crystal	space group	system	theory	remark	result
Cs3RbPd2H8	P-4	-	DFT (PBEsol)	-	average high-frequency dielectric constant 3.022; isotropically averaged refractive index n(λ → ∞) 1.738; birefringence n_∥ − n_⊥ relative to the optic axis 0.022
Cu4Ca2Te3Se	#8	-	DFT (PBEsol)	doubtful	average high-frequency dielectric constant 11.35; isotropically averaged refractive index n(λ → ∞) 3.369
InSc4GaN6	#156	-	DFT (PBEsol)	doubtful	average high-frequency dielectric constant 10.80; average lattice thermal conductivity at 300 K 7.297 W/mK; κ_ph(300 K) perpendicular to the c axis 8.203 W/mK; c-axis component of the lattice thermal conductivity tensor at 300 K 5.485 W/mK; orientation-averaged phonon thermal conductivity at 300 K for isotopically pure material 7.308 W/mK; isotropically averaged refractive index n(λ → ∞) 3.286
Zn2HgBeS4	#160	uniaxially strained by +0.75% along [1-100]	DFT (PBEsol)	doubtful	average high-frequency dielectric constant 6.814; isotropically averaged refractive index n(λ → ∞) 2.610
NbAlPb2O6	#225	-	r2SCAN meta-GGA	-	average high-frequency dielectric constant 6.122; isotropically averaged refractive index n(λ → ∞) 2.474; birefringence n_∥ − n_⊥ relative to the optic axis 0.000
SrCaSnO4	Pmc21	-	r2SCAN+D3(BJ)-ATM	-	average high-frequency dielectric constant 3.675; isotropically averaged refractive index n(λ → ∞) 1.917
ScGaCu2S4	#121	-	DFT (PBEsol)	doubtful	average high-frequency dielectric constant 8.446; isotropically averaged refractive index n(λ → ∞) 2.906
AlLuMgO4	#74	-	r2SCAN+D3(BJ)-ATM	-	average high-frequency dielectric constant 3.350; isotropically averaged refractive index n(λ → ∞) 1.830
PbTi2Sr3O9	#164	-	AK13	-	average high-frequency dielectric constant 5.182; isotropically averaged refractive index n(λ → ∞) 2.276; birefringence n_∥ − n_⊥ relative to the optic axis -0.011
NbLaCa2O6	#12	-	SG4	-	average high-frequency dielectric constant 4.726; isotropically averaged refractive index n(λ → ∞) 2.174
Mg2Si2PSbAs2	C2	-1.5% biaxial strain in the (001) plane	DFT (PBEsol)	doubtful	average high-frequency dielectric constant 11.00; isotropically averaged refractive index n(λ → ∞) 3.316
WY6O12	#148	-	r2SCAN meta-GGA	-	average high-frequency dielectric constant 4.208; isotropically averaged refractive index n(λ → ∞) 2.051; birefringence n_∥ − n_⊥ relative to the optic axis -0.052